Calculated properties

At the HSE06 level, the point defect Ni_La in hexagonal La2O3 (charge -1, spin 1, about C3v symmetry, nucleus: Ni with 4 O at 2.00 to 2.03 Å, part of the defect and with the most spin) (remark: transition-metal guests' couplings missed their lab check; the orbital term is left out, and may be large) shows a dipolar hyperfine parameter T for ⁶¹Ni (A∥ = A_iso + 2T) of 1.04 MHz.